| formula | space group | system | functional | remark | result | observed |
|---|---|---|---|---|---|---|
| hexagonal Ga3PdAgRhY3 | P-6 | -0.75% uniaxial strain along [11-20] | HSE06 | - | calculated E_g 0.00 eV | - |
| tetragonal CuEuAs | P4/nmm | - | SevenNet-0 (machine-learned potential) | - | atomic volume 21.0 Å3/atom | - |
| SrNiCu4 | P-6m2 | - | GAM | - | atomic volume 16.7 Å3/atom | - |
| monoclinic Ba2SiO4 | P21/m | - | HSE06 | - | minimum first-shell coordination distance d_min of Si 1.633 Å; longest Si bond length in the first coordination shell 1.638 Å | - |
| α-MoB2 | - | +1% uniaxial strain along [1-100], other dimensions held | HISS | - | calculated E_g 0.00 eV | unstrained MoB2 (hexagonal, P6/mmm): band gap = 0 eV (metallic, no gap) |
| ScZnAlSn | Pmmm | - | SevenNet-l3i5 (machine-learned potential) | - | lowest optical phonon frequency at Γ (imaginary shown as negative) 80.64 cm-1 | - |
| cubic PbCoNi2 | F-43m | - | r²SCAN | - | calculated E_g 0.00 eV | - |
| monoclinic Bi4Ca4O8IBr3 | Cm | -1% biaxial strain in the (010) plane | r²SCAN | doubtful: the k-points may have missed a band edge, or a crossing of bands | average electron effective mass 0.64 m0 | - |
| cubic NiCoAs | F-43m | - | PBEsol+DMFT | - | largest screened d-shell local moment in the paramagnetic phase 0.203 μ_B; instantaneous d-shell moment (maximum over sites) 1.428 μ_B; quasiparticle mass enhancement 1/Z 1.427 | - |
| Pt12Ag3Sn | P4/mmm | - | MACE-MPA-0 (machine-learned potential) | - | lowest optical phonon frequency at Γ (imaginary shown as negative) 38.49 cm-1 | - |
| tetragonal MnCdSi | P4/nmm | - | r²SCAN | not the ground state | elastic stiffness constant C13 50.24 GPa; elastic stiffness constant C33 167.0 GPa; elastic stiffness constant C44 30.52 GPa; largest local spin magnetic moment μ_spin 3.362 μ_B; VRH Poisson's ratio 0.281; polycrystalline longitudinal elastic wave velocity v_l 4.432 km/s | - |
| Ba3Ga3Si2SbO14 | P321 | - | PBEsol | - | atomic volume 14.0 Å3/atom | - |
| rhombohedral Ti2MgC | R3m | - | HISS | - | DOS within ~0.2 eV of E_F 0.423 states/eV per atom; average Fermi velocity 4.411 10⁵ m/s | - |
| tetragonal MgNi12Si3 | P4/mmm | - | optB86b-vdW | doubtful: it includes the strain energy of another functional's geometry | formation energy -0.36 eV per atom | - |
| RuIr8 | I4/mmm | - | MACE-MPA-0 (machine-learned potential) | - | atomic volume 14.3 Å3/atom | - |
| orthorhombic Pb2ZnBeAs4 | Fmm2 | - | r²SCAN | - | cell length a 8.340 Å; b-axis length 8.346 Å; lattice parameter c 11.53 Å; mass density 6.528 g/cc; average nearest-neighbor distance 2.418 Å | - |